DFT results

alpha-quartz silica(0001) (P3₂21, no. 154), 7.3 Å slab by PBEsol → E_vac − E_CBM 4.9 eV [experimental value: SiO2 (amorphous): electron affinity = 0.9 eV (298 K)]
zinc tungstate (C2/c, no. 15), two-dimensional (2D) nanosheet, 3 ML by r2SCAN0 → E_vac − E_CBM 3.7 eV
bismuth telluroiodide, Si_Bi in a sheet, 25% Si-doped, at an in-plane biaxial strain of +0.75% by HSE06 (remark: doubtful) → E_vac − E_CBM 4.9 eV
Pb6S5Se (P-3m1), (10-10) surface, 7.4 Å film by PBE → E_vac − E_CBM 4.1 eV
boron arsenide, v_As× in a sheet, 32-atom host supercell by PBE0@PBE → E_vac − E_CBM 4.1 eV
WO2Cl2 (Pmc21), sheet, 2 layers by HSE06@PBE → E_vac − E_CBM 5.7 eV
ordered Ge₀.₅Si₀.₅O₂(010) (Cmmm, no. 65), 12.3 Å slab by optB88-vdW → E_vac − E_CBM 5.8 eV
Hf₃ZrSe₅S₃, two-dimensional (2D) nanosheet by PBE → E_vac − E_CBM 5.2 eV
CaTiO₂Te(112̄0) (P3m1, no. 156), 5.5 Å slab by r2SCAN → E_vac − E_CBM 3.5 eV
Sn₂ZnO₃(100) (C2/m, no. 12), 13.3 Å slab by r2SCAN → E_vac − E_CBM 2.9 eV
ordered In₀.₅Ga₀.₅N(112̄0) (P3m1, no. 156), 10.1 Å slab by PBE+D3(BJ) → E_vac − E_CBM 4.4 eV
ordered SbCl₁.₅I₁.₅ (P31m, no. 157), two-dimensional (2D) nanosheet, 2 ML by LDA (remark: doubtful) → E_vac − E_CBM 5.2 eV